Crystal  Symmetry  Functional  Atomic volume [A^3/atom]
Mg2Rh3  C2/m  r2SCAN  15.9